Simulation summary

Task: estimate the transition-state theory on r²SCAN+rVV10 result for the reaction [C4H10O2Si]H* + MoO2Cl2 → [C4H10O2Si]MoO2Cl* + HCl at a full inhibitor layer of butyltrihydroxysilane (bound by Si(nBu)(OH)3 + H* → SiC4H11O2* + H2O; 2.8 per nm²) on a-SiO2 with an OH site density of 4.1 sites/nm² (at a gas pressure of 10 Pa, in a 1.45 nm² simulation cell) (remark: not checked against measurements; one patch of a glass that a learned potential made; the slab has a lower form; with estimated vibrations).
Answer: Arrhenius Ea of the reaction from the adsorbed state at 400 °C 0.75 eV, log10(A / s⁻¹) for the reaction from the adsorbed state at 400 °C 13.2, log10 k_fwd (k_fwd in s⁻¹, adsorbed reactant) at 400 °C 7.6, log10(k_−1/s⁻¹) for the reverse step at 400 °C 11.6 and log10 of the reaction probability per surface collision at 400 °C -2.7

Q: What does transition-state theory on rev-vdW-DF2//r²SCAN+rVV10 give for the reaction Ru(tmm)(CO)3 → Ru(tmm)(CO)2* + CO (Ru(tmm)(CO)3 = tricarbonyl(trimethylenemethane)ruthenium) at a full inhibitor layer of benzenethiol (bound by PhSH + NH2* → C6H5S* + NH3; 3.4 per nm²) on amorphous Si3N4, surface groups: 4.3 NH2/nm² + 4.3 NH/nm² (at a gas pressure of 10 Pa, in a 1.16 nm² simulation cell) (remark: not checked against measurements; a higher saddle may lie on the way; from a constrained structure, not a true saddle; its edge-sharing tetrahedra may be unusually reactive; one patch of a glass that a learned potential made; the slab has a lower form; with estimated vibrations)?
A: The Arrhenius Ea of the reaction from the adsorbed state at 250 °C is 3.08 eV, the log10 k_fwd (k_fwd in s⁻¹, adsorbed reactant) at 250 °C is -16.3, the log10(k_−1/s⁻¹) for the reverse step at 250 °C is 11.3 and the log10 of the reaction probability per surface collision at 250 °C is -30.8.